Simulation summary

* Fe9Nb2Ni3P7 (P-6): r2SCAN E_f -0.50 eV/atom
* O4ScV (C2/c): r²SCAN+rVV10 total magnetic moment per atom 0.00 μB per atom
* AlF7Te (C2/m): r²SCAN+rVV10 density 3.43 g cm⁻³, decomposition energy ΔE_d (compound minus competing phases) 50 meV atom⁻¹, E_coh per atom 4.32 eV/atom
* Sr2(CN2)F2 (P63/mmc): r²SCAN+rVV10 E_f -2.40 eV/atom